HLE16 gives MgNb2O6 (space group C2/m) a reciprocal of the direction-averaged inverse hole effective mass of 3.006 m_0. r2SCAN meta-GGA predicts that VMoF6 (space group R-3) (remark: doubtful) has a reciprocal of the direction-averaged inverse hole effective mass of 5.915 m_0. DFT (PBEsol) gives cubic potassium zinc trifluoride (remark: doubtful) a reciprocal of the direction-averaged inverse hole effective mass of 1.085 m_0. mBEEF gives NaAsSe2 (space group R-3m) (remark: doubtful) a reciprocal of the direction-averaged inverse hole effective mass of 0.788 m_0.